Computed values

compound	space group	system	method	formation energy from the elements [eV per atom]	experiment
YCoMnF7	P21/c, #14	-	r2SCAN+U	-3.38	-
TiPd3Si3	P-62m	-	r2SCAN	-0.58	-
SrRu2O4	I41/amd, #141	-	r2SCAN	-1.64	-
DyAl2PBr6	P3, #143	-	r2SCAN+rVV10	-1.43	-
SiTeI2	Pna21, #33	-	r2SCAN	-0.31	-
Li2MgCl4	Imma	-	r2SCAN0	-2.16	-
Cr4NiGa3	P-4m2, #115	-	r2SCAN	-0.08	-
CrN	P-6m2, #187	no spin	r2SCAN	-0.49	CrN (Fm-3m): formation enthalpy -28.3 kcal/mol, or -0.614 eV/atom (298 K)
Sc3Ag	I4/mcm	-	r2SCAN	-0.14	-
NiTiTe2	P3m1	-	r2SCAN+rVV10	-0.74	-
LaCuZrN2	P4/mmm, #123	-	r2SCAN	-1.15	-
ZnGaAlAs2S	Pmn21, #31	-	HSE06	-0.67	-
Ga5Ge3	P2/m, #10	no spin	r2SCAN	0.04	-
Zr2SiN4	Pnma, #62	-	r2SCAN	-1.60	-
BaAg2MnO6	C2/m, #12	-	r2SCAN	-1.18	-
C14 Mo2Co3Si	-	-	r2SCAN	-0.18	-
ZrSnS4	P21/m, #11	-	r2SCAN+rVV10	-1.09	-
Ti2Zn3Sn	Cmmm, #65	-	r2SCAN	-0.23	-
WFeC	Pnma	-	r2SCAN	0.22	-
Sc2GaTiO6	Pna21, #33	-	r2SCAN+U	-3.31	-
BeTa2O6	P321, #150	-	r2SCAN	-2.99	-
Ca2Si3S	R-3m	-	r2SCAN	-1.01	-
tetragonal CsN3	I4/mcm	-	r2SCAN+rVV10	-0.25	formation enthalpy -4.7 kcal/mol (298 K)
BiPtO4	P1	-	r2SCAN+rVV10	-0.94	-
InGe14As	F-43m	-	r2SCAN	0.06	-
TiWN2	P63/mmc, #194	-	r2SCAN	-0.97	-
FeCuAsI	P21/c, #14	-	r2SCAN+rVV10	-0.11	-
PdTe2	Fd-3m	-	r2SCAN	-0.28	PdTe2 (P-3m1): formation enthalpy -75.75 kJ/mol, or -0.2617 eV/atom (298.15 K, solution calorimetry)
VCoSi	Pnma, #62	-	r2SCAN	-0.55	-
HfZn3	P63/mmc, #194	-	r2SCAN	-0.23	-
CrZn3P4	P-1, #2	-	r2SCAN+rVV10	-0.20	-
Mn3Fe9O16	P-4m2, #115	-	r2SCAN+U	-1.78	-